ordered AgGa0.0625Al0.9375Te0.5Se1.5 in P1, no. 1 was studied in HSEsol, where its calculated fundamental gap including spin–orbit effects equals 1.96 eV, its calculated density equals 5.24 g/cm3 and its formation energy with respect to competing phases equals 17 meV/atom. ordered Mg0.5Cd0.25Zn0.25Se0.0625S0.9375 in Cm, no. 8 was studied in r2SCANh, where its calculated fundamental gap including spin–orbit effects equals 3.39 eV, its calculated density equals 3.36 g/cm3 and its formation energy with respect to competing phases equals 29 meV/atom. Within hybrid DFT (HSE06), La12Sn5Se28 in P1, no. 1 is found to have a calculated fundamental gap including spin–orbit effects of 1.40 eV. Mg28CdZn2GeO32 in I4/mmm, no. 139 was studied in r2SCANh, where its calculated fundamental gap including spin–orbit effects equals 3.03 eV, its calculated density equals 4.10 g/cm3 and its formation energy with respect to competing phases equals 83 meV/atom. ordered Zr0.875Ti0.125O2 in P1, no. 1 was studied in hybrid DFT (HSE06), where its calculated fundamental gap including spin–orbit effects equals 4.82 eV. Within hybrid DFT (HSE06), Pb7Ti8SiO32 in Fmm2 is found to have a calculated fundamental gap including spin–orbit effects of 2.70 eV, a calculated density of 7.07 g/cm3 and a formation energy with respect to competing phases of 123 meV/atom. Within r2SCANh, Ba16ZrSn7O32 in C2/m, no. 12 is found to have a calculated fundamental gap including spin–orbit effects of 4.55 eV, a calculated density of 6.58 g/cm3 and a formation energy with respect to competing phases of 0 meV/atom. Within r2SCANh, YGa12Al3P16 in I-43m is found to have a calculated fundamental gap including spin–orbit effects of 2.32 eV, a calculated density of 3.74 g/cm3 and a formation energy with respect to competing phases of 80 meV/atom. Within hybrid DFT (HSE06), LuSc15Ge16O56 in R-3m is found to have a calculated fundamental gap including spin–orbit effects of 5.64 eV. LaAg40Sb7S32 in Cm, no. 8 was studied in r2SCANh, where its calculated fundamental gap including spin–orbit effects equals 1.48 eV, its calculated density equals 6.14 g/cm3 and its formation energy with respect to competing phases equals 21 meV/atom. Within r2SCANh, LuAl7Te16O44 in P1, no. 1 is found to have a calculated fundamental gap including spin–orbit effects of 4.05 eV, a calculated density of 5.16 g/cm3 and a formation energy with respect to competing phases of 19 meV/atom. Within hybrid DFT (HSE06), Sb(NS2)8(AsF6)7F6 in C2/m, no. 12 is found to have a calculated fundamental gap including spin–orbit effects of 3.34 eV. Gd3InTa12O36 in Cm, no. 8 was studied in hybrid DFT (HSE06), where its calculated fundamental gap including spin–orbit effects equals 4.75 eV. GaAlSb2 in R3m (temperature: 300, carriers: holes, doping: 19) was studied in r2SCAN's bands with HSE06+D3's correction to the gap (with spin-orbit coupling), where its calculated fundamental gap including spin–orbit effects equals 1.00 eV. Zr7SnMo16O64 in C2/m, no. 12 was studied in hybrid DFT (HSE06), where its calculated fundamental gap including spin–orbit effects equals 4.51 eV. Zn8WTe7O32 in C2, no. 5 was studied in r2SCANh, where its calculated fundamental gap including spin–orbit effects equals 2.85 eV, its calculated density equals 6.63 g/cm3 and its formation energy with respect to competing phases equals 3 meV/atom.